With MACE-MPA-0 (machine-learned potential), we obtain for WMoRu6 [P-6m2] an atomic volume of 14.5 Å³/atom. With CHGNet 0.3.0 (machine-learned potential), we obtain for KCdI3 [Pm-3m] (at 6 GPa) an atomic volume of 34.9 Å³/atom. Calculations on CoPt₂Ni₃ [Cm, No. 8] (biaxial ε∥ = +1.6%, (100) plane) with PBEsol yield an atomic volume of 12.3 Å³/atom. Calculations on Al3SbAs2 [P3m1] (-1.5% biaxial strain in the (0001) plane) with MACE-MPA-0 (machine-learned potential) yield an atomic volume of 24.8 Å³/atom.